DFT results

Mn_Nb in D022 NbAl3 [#139] (1/9 substitution) was studied in DFT-PBEsol, where its substitution energy equals 1.36 eV.